We ran RPBE ΔSCF on r2SCAN+rVV10 geometries on a surface Ta atom (bonded to 3 N, and to Cl and Hf of the adsorbate; level with the adsorbate-free surface's top heavy atom; one of 2 alike) beside reacted HfCl4 (split into Cl2Hf (on Ta) and 2 × Cl (on Ta)) on bare θ-TaN(0001), ending in Ta (adsorption density 1.12 nm⁻²) (remark: its lab check passed, but had no case like this; the surface is metastable, as it has a lower form; its calibration, in a metal, may not carry over; other products may be lower) and found that its Ta 4f7/2 binding energy (referenced to the Fermi level, calibrated to one measured line) is 22.41 eV.

We ran PBEsol ΔSCF on r2SCAN+rVV10 geometries on a surface Ta atom (bonded to 2 H and 10 Ta, and to 2 C of the adsorbate; 0.2 Å above the adsorbate-free surface's top heavy atom) beside reacted MgCp2 (split into C10H8Mg (on Ta) and 2 × H (on Ta)) on adsorbate-free Ta (110) facet (adsorption density 0.81 nm⁻²) (remark: its lab check passed, but had no case like this; other products may be lower) and found that its Ta 4f7/2 binding energy (referenced to the Fermi level, calibrated to one measured line) is 22.33 eV and its EB(Ta 4f7/2) − EB(substrate Ta 4f7/2) is 0.77 eV.